DFT results

BiGaIn2S6 (space group P2_1/m)
functional: DFT (PBEsol)
ΔEf: -0.59 eV atom⁻¹

BiP2SbY4 (space group P4/mmm)
functional: PET-OMat-S (machine-learned potential)
ΔEf: -1.20 eV atom⁻¹

Mg3SSe3Sn (space group Cm)
functional: DFT (r2SCAN)
ΔEf: -1.17 eV atom⁻¹

Br3IK2Te (space group Fmm2)
functional: PET-MAD-S 1.6 (machine-learned potential)
ΔEf: -1.34 eV atom⁻¹